Computed values

crystal & symmetry & system & theory & remark & result \\
\hline
rock-salt PbSe & - & Ga substitutional on Pb (GaPb) & r2SCAN+rVV10 & - & nearest-neighbor Ga-Se distance (charge state +1) 2.43 Å; displacement of Ga from the lattice site in charge state +1 0.71 Å \\
MgZnSe$_{2}$ & P$\bar{4}$m2 & Ga substitutional on Mg (GaMg), an ordered alloy & HSE06 & this charge state isn't settled & nearest-neighbor Ga-Se distance (charge state -1) 2.58 Å; displacement of Ga from the lattice site in charge state -1 1.58 Å \\